WSnS4 in P-3m1, P substituting for S (site 3 of 4), 1 in 24 | N12 (remark: doubtful) | net spin moment of the cell: 0.106 μB | largest spin moment on one atom: 0.016 μB
Ca$_{3}$Sb$_{2}$S$_{4}$Te$_{2}$ in R$\bar{3}$m, P$_{\mathrm{S}}$ (next to 3 Ca and 3 Sb), 1/16 substitution | rVV10 | net spin moment of the cell: 0.913 μB | largest spin moment on one atom: 0.178 μB
ZrF4, neutral Zr vacancy in a sheet, 40-atom cell | DFT (PBEsol) | net spin moment of the cell: 4 μB | largest spin moment on one atom: 0.491 μB
CdGa$_{2}$Se$_{2}$Te$_{2}$ in P1, Ge$_{\mathrm{Ga}}$ (site 1 of 2), 1/10 substitution | r2SCAN+D3(BJ)-ATM | net spin moment of the cell: 1 μB | largest spin moment on one atom: 0.140 μB
VMoF$_{6}$ in R$\bar{3}$, Mo$_{\mathrm{V}}^{0}$, supercell size: 32 atoms | r2SCAN+rVV10 | net spin moment of the cell: 21 μB | largest spin moment on one atom: 1.988 μB
copper aluminate spinel, N$_{\mathrm{O}}$, 1/16 substitution | hybrid DFT (HSE06) | net spin moment of the cell: 5 μB | largest spin moment on one atom: 0.834 μB
tetragonal strontium molybdate, vanadium at the Sr position, 1/8 substitution | r2SCAN+D3(BJ)-ATM | net spin moment of the cell: 3 μB | largest spin moment on one atom: 2.305 μB
CuBS2 in I-42d, Mn substituting for Cu, 1 in 8 | DFT (PBEsol) | net spin moment of the cell: 4 μB | largest spin moment on one atom: 3.313 μB
Ag$_{3}$Ga$_{2}$AlSe$_{6}$ in I$\bar{4}$, Hg$_{\mathrm{Ga}}$ (site 2 of 3), 1/4 substitution | DFT (r2SCAN) (remark: doubtful: the moment doesn't fit the electron count, so bands are partly filled on this k-mesh) | net spin moment of the cell: 0.562 μB | largest spin moment on one atom: 0.053 μB
In$_{3}$GaTeSe$_{3}$ in R3m, Si$_{\mathrm{Ga}}$, 1/4 substitution | r2SCAN+rVV10 (remark: doubtful: the moment doesn't fit the electron count, so bands are partly filled on this k-mesh) | net spin moment of the cell: 0.778 μB | largest spin moment on one atom: 0.100 μB
MgZnS$_{2}$ in P$\bar{4}$m2, In$_{\mathrm{Zn}}$, 1/8 substitution | r2SCAN+D3(BJ) | net spin moment of the cell: 0.943 μB | largest spin moment on one atom: 0.243 μB
CuAgK2Te2 in P-6m2, Pb at the Ag position, 1 of 4 replaced | DFT (PBEsol) (remark: doubtful: the moment doesn't fit the electron count, so bands are partly filled on this k-mesh) | net spin moment of the cell: 0.556 μB | largest spin moment on one atom: 0.129 μB
Ba$_{2}$RuAlO$_{6}$ in R$\bar{3}$m, v$_{\mathrm{O}}^{0}$ (site 2 of 2), supercell size: 40 atoms | r2SCAN+D3(BJ) (remark: not the ground state) | net spin moment of the cell: 10 μB | largest spin moment on one atom: 1.629 μB
alpha-TeO2 in P41212, Ir substituting for Te, 1 in 8 | RS-DDH | net spin moment of the cell: 1 μB | largest spin moment on one atom: 0.582 μB
polonium dioxide (PoO$_{2}$) in Fm$\bar{3}$m, Sb$_{\mathrm{Po}}$, 1/16 substitution | DFT (PBEsol) (remark: doubtful: the cell isn't fully relaxed) | net spin moment of the cell: 1 μB | largest spin moment on one atom: 0.222 μB
In3Al5N8 in Cm, Mg substituting for Al (site 4 of 5), 1 in 10 | rSCAN (remark: doubtful) | net spin moment of the cell: 0.331 μB | largest spin moment on one atom: 0.086 μB
InAlB$_{2}$N$_{4}$ in Pmm2, v$_{\mathrm{Al}}^{0}$, supercell size: 32 atoms | r2SCAN+D3(BJ) | net spin moment of the cell: 1 μB | largest spin moment on one atom: 0.349 μB
LaAsS in Pnma, P substituting for S, 1 in 8 | DFT (PBEsol) (remark: doubtful: the moment doesn't fit the electron count, so bands are partly filled on this k-mesh) | net spin moment of the cell: 0.887 μB | largest spin moment on one atom: 0.360 μB
ScZn$_{2}$SbO$_{6}$ in R3, v$_{\mathrm{Sb}}^{0}$, supercell size: 40 atoms | DFT (PBEsol) | net spin moment of the cell: 5 μB | largest spin moment on one atom: 0.442 μB
alpha′-gallium(III) sulfide in Cc, Be$_{\mathrm{Ga}}$ (site 2 of 2), 1/12 substitution | r2SCAN+D3(BJ)-ATM (remark: doubtful) | net spin moment of the cell: 0.345 μB | largest spin moment on one atom: 0.117 μB
YNi$_{4}$In in F$\bar{4}$3m, Co$_{\mathrm{Ni}}$, 1/16 substitution | DFT (r2SCAN) (remark: doubtful) | net spin moment of the cell: 2.316 μB
Hf$_{2}$Sn$_{2}$S$_{5}$Se$_{3}$ in P3m1, Al$_{\mathrm{Sn}}$ (next to 3 S and 3 Se), 1/6 substitution | Hartree-Fock (remark: doubtful: the run may have ended in a false, metastable or unconverged electronic or spin state) | net spin moment of the cell: 0.000 μB | largest spin moment on one atom: 0.000 μB
Si$_{2}$CN$_{4}$ in Pc, Cr$_{\mathrm{Si}}$, 1/8 substitution | DFT (r2SCAN) | net spin moment of the cell: 2.001 μB
In$_{5}$AlAs$_{6}$ in Pm, v$_{\mathrm{As}}^{0}$ (site 3 of 6), supercell size: 24 atoms | DFT (LDA) (remark: doubtful) | net spin moment of the cell: 0.000 μB | largest spin moment on one atom: 0.000 μB
α-PbO2-type SnO2 in Pbcn, Ir substituting for Sn, 1 in 8 | DFT (r2SCAN) | net spin moment of the cell: 1 μB | largest spin moment on one atom: 0.551 μB
Cs$_{2}$ThCl$_{6}$ in Fm$\bar{3}$m, Ba$_{\mathrm{Cs}}$, 1/8 substitution | DFT (r2SCAN) | net spin moment of the cell: 1 μB | largest spin moment on one atom: 0.207 μB
Ba$_{4}$PdP$_{2}$ in I$\bar{4}$2d, Co$_{\mathrm{Pd}}$, 1/4 substitution | PBEsol+SOC (remark: doubtful: the moment doesn't fit the electron count, so bands are partly filled on this k-mesh) | net spin moment of the cell: 1.341 μB | largest spin moment on one atom: 1.562 μB | largest orbital moment on one atom, in size: 0.272 μB
NaLa$_{2}$TaO$_{6}$ in R3, v$_{\mathrm{La}}^{0}$ (site 2 of 2), supercell size: 30 atoms | DFT (r2SCAN) (remark: doubtful) | net spin moment of the cell: 3 μB
tetragonal Sr$_{2}$CoOsO$_{6}$, v$_{\mathrm{Co}}^{0}$, supercell size: 40 atoms | hybrid DFT (HSE06) | net spin moment of the cell: 17 μB | largest spin moment on one atom: 3.150 μB
germanium diselenide (GeSe$_{2}$) in C2/m, P$_{\mathrm{Se}}$, 1/24 substitution | DFT (r2SCAN) | net spin moment of the cell: 1 μB | largest spin moment on one atom: 0.457 μB
Ba$_{5}$Nb$_{4}$O$_{15}$ in P$\bar{3}$m1, Sn$_{\mathrm{Nb}}$ (6-fold site), 1/4 substitution | optB88-vdW (remark: doubtful: the moment doesn't fit the electron count, so bands are partly filled on this k-mesh) | net spin moment of the cell: 0.565 μB | largest spin moment on one atom: 0.117 μB
MgAl2O4 in Cmcm, Se substituting for Al, 1 in 12 | SCAN+rVV10 | net spin moment of the cell: 0.999 μB | largest spin moment on one atom: 0.367 μB